We ran RPBE on a periodically ordered alloy containing 1 Cd_In per 8 In lattice sites in InP in No. 216 (neutral In7CdP8 cell of symmetry F-43m) and found that its average lattice parameter a referred to the host unit cell is 6.013 Å.
When an O atom (neighbours In at 2.10 Å (which has 5 O), In at 2.12 Å (6 O), In at 2.13 Å (5 O), In at 2.56 Å (6 O); 2.59 Å from the defect) at interstitial H (charge -1; as H on metal; nearest metals Ga at 1.5 Å, In at 2.5 Å, Ga at 2.6 Å, Ga at 3.1 Å and In at 3.4 Å) in amorphous oxide of In and Ga in the atomic ratio 2:1 is calculated with LAK on r2SCAN geometries (remark: such values missed their lab check; a learned potential made the glass; usually not the lowest form at this charge; includes a lasting rearrangement of the glass), the ¹⁷O quadrupole coupling constant (C_Q) is 3.44 MHz and the asymmetry ηQ of the quadrupole coupling tensor is 0.11.